Calculated properties

r2SCAN predicts that Ga3Al2P3Sb2 (R3m) (remark: doubtful: the gap is so narrow that the bands may be crossed or inverted) has a computed VBM–CBM gap of 0.1 eV.

HSE06 predicts that Ti3MoC3N (R3m) has a D(E) averaged from about 0.4 eV below to about 0.4 eV above EF of 0.280 states/eV per atom.

r²SCAN+rVV10 predicts that a Hg_In center in tetragonal InCuFe₂Se₄ (I4̄2m) (1 in 4) (remark: doubtful) has a cell spin magnetic moment of 0.000 μ_B and a max. atomic spin moment ms of 3.354 μ_B.

rVV10 predicts that monoclinic NbSn₂PtS₈ (P2/m) has a ΔEf of -0.6 eV atom⁻¹.

HSE06 predicts that an Ir_In center in fluorite-type AuIn₂ (1 in 16) (remark: doubtful: it includes the strain energy of another functional's geometry) has an energy of substitution of 2.1 eV.

LDA predicts that a Cl_Te center in rhombohedral Sc₂AsTe (R3̄m) (1 in 7) (remark: doubtful: it includes the strain energy of another functional's geometry) has an energy of substitution of -0.4 eV.

HSE06 predicts that tetragonal CsK₂OCl (P4/mbm) has a second-order elastic constant C44 of 8.65 GPa, a Poisson's ratio from the Hill-averaged bulk and shear moduli of 0.262, a speed of sound (longitudinal, polycrystalline) of 3.463 km s⁻¹, a transverse wave speed cT in a polycrystalline solid of 1.967 km s⁻¹ and a Debye temperature from elastic constants of 208.5 K.

HSE06 predicts that a (101̄0)-oriented film of YbZnPb (about 8 Å thick) has a computed VBM–CBM gap of 0.0 eV.